Q: What does DFT (r2SCAN) give for cubic YGa6 (Pm-3m, cubic)?
A: The formation energy per atom is 0.44 eV/atom.

Task: estimate the DFT-PBEsol result for orthorhombic BAlNP (Pmc2_1, orthorhombic).
Answer: formation energy per atom -0.63 eV/atom

Q: What does DFT (LDA) give for trigonal ScAlN2 (P-3m1, trigonal) (remark: doubtful: it includes the strain energy of another functional's geometry)?
A: The formation energy per atom is -1.95 eV/atom.

Task: estimate the MACE-MPA-0 (machine-learned potential) result for rhombohedral In2PSb (R3m, rhombohedral).
Answer: formation energy per atom -0.12 eV/atom

Task: estimate the PET-MAD-S 1.6 (machine-learned potential) result for Cd2AsI (R-3m).
Answer: formation energy per atom -0.36 eV/atom

Task: estimate the r²SCAN+D3(BJ)-ATM result for orthorhombic Zr4GeO10 (Immm, orthorhombic).
Answer: formation energy per atom -3.16 eV/atom

Task: estimate the DFT-PBE result for hexagonal Mn3Pd5Ni6As7 (P-6, hexagonal).
Answer: formation energy per atom -0.25 eV/atom

Task: estimate the DFT (r2SCAN) result for hexagonal Hf3Ti2Si3 (P6_3/mcm, hexagonal).
Answer: formation energy per atom -0.87 eV/atom

Task: estimate the DFT (r2SCAN) result for cubic SnGeO4 (F-43m, cubic).
Answer: formation energy per atom -1.50 eV/atom

Task: estimate the DFT-PBE result for NdCr4C (Cmmm).
Answer: formation energy per atom 0.25 eV/atom

Q: What does PET-OMAD-S (machine-learned potential) give for monoclinic Hf2CN (Cm, monoclinic)?
A: The formation energy per atom is -1.37 eV/atom.

Task: estimate the DFT-PBEsol result for monoclinic LiZn2O3 (C2/c, monoclinic).
Answer: formation energy per atom -1.37 eV/atom

Q: What does DFT (LDA) give for tetragonal Pb2TiNbO6 (P4/mmm, tetragonal) (remark: doubtful: it includes the strain energy of another functional's geometry)?
A: The formation energy per atom is -2.55 eV/atom.

Task: estimate the PET-OMat-S (machine-learned potential) result for orthorhombic In4B4As3Sb5 (Pmm2, orthorhombic).
Answer: formation energy per atom 0.32 eV/atom

Task: estimate the LAK result for CoRuAl (F-43m) (remark: doubtful: it includes the strain energy of another functional's geometry).
Answer: formation energy per atom 0.08 eV/atom

Q: What does PET-OMAD-S (machine-learned potential) give for orthorhombic Ta2TiC3 (Immm, orthorhombic)?
A: The formation energy per atom is -0.84 eV/atom.

Q: What does DFT-PBE give for orthorhombic WPO5 (Pnma, orthorhombic) (remark: doubtful: it includes the strain energy of another functional's geometry)?
A: The formation energy per atom is -2.11 eV/atom.

Q: What does DFT-PBE give for trigonal ZrSi5C6 (P3m1, trigonal)?
A: The formation energy per atom is -0.14 eV/atom.

Q: What does DFT-PBE give for rhombohedral Li2BiNbO6 (R-3, rhombohedral)?
A: The formation energy per atom is -1.86 eV/atom.

Task: estimate the r²SCAN+rVV10 result for rhombohedral LaGaSc2O6 (R3, rhombohedral).
Answer: formation energy per atom -3.40 eV/atom

Task: estimate the PET-OMAD-S (machine-learned potential) result for monoclinic ZrTiWSi6 (P2, monoclinic).
Answer: formation energy per atom -0.56 eV/atom

Task: estimate the DFT (LDA) result for rhombohedral zinc germanium nitride (ZnGeN2) (R-3m, rhombohedral).
Answer: formation energy per atom -0.10 eV/atom

Q: What does PET-OMAD-S (machine-learned potential) give for Zr2VNb2N5 (R3m)?
A: The formation energy per atom is -1.47 eV/atom.

Task: estimate the DFT (LDA) result for Ti4NbC2N3 (R3m).
Answer: formation energy per atom -1.77 eV/atom